crystal & case & theory & remark & isotropic ²⁹Si hyperfine coupling a [MHz] & axial ²⁹Si hyperfine coupling b (A∥ = a + 2b) [MHz] \\
\hline
diamond cubic Si & Zn_Si-N_Si associate, charge 0, spin 1/2, about Cs symmetry, nucleus: Si with 4 Si at 2.36 to 2.38 Å, 2.36 Å from the atom with the most spin, mean of 2 alike & PBEsol on HSE06 geometries & the isotropic part lacks core polarization & -10.2 & -4.54 \\